Simulation summary

With SevenNet-l3i5 (machine-learned potential), we obtain for Au₆GdSi₂ in P4/mmm a lowest q = 0 optical phonon frequency ν_opt (minus sign if imaginary) of 28.81 1/cm.